1. ordered Sn0.5Ge0.25Si0.25 in Pmm2, #25, -2.25% uniaxial strain along [010], other dimensions held: HSE06 calculated energy gap 0.00 eV